Computed values

1. Hg3STe2 (I-4m2), (100) surface, 8.9 Å film: N12-SX ionization potential 5.21 eV
2. SrCoGe2O6 (C2/c), (001) surface, 7.9 Å film: HSE ionization potential 6.61 eV
3. V2CdBr6, sheet: DFT-LDA ionization potential 4.76 eV
4. BaCa₂P₂(101̄1) (P3̄m1), 7.2 Å thick: r²SCAN ionization potential 3.44 eV
5. Gd2S3-type Sc₂O₃(100), 5.6 Å thick: r²SCAN ionization potential 7.04 eV
6. SrGeV₂O₈(100) (C2/m), 12.6 Å thick: HSEsol ionization potential 7.37 eV
7. InAlBi2 (I-42d), (110) surface, 4.6 Å film: HSE ionization potential 4.84 eV
8. ordered GaSe₀.₅S₀.₅ (P3̄m1), free-standing 2D crystal, 2 ML: HSE06@PBE ionization potential 6.27 eV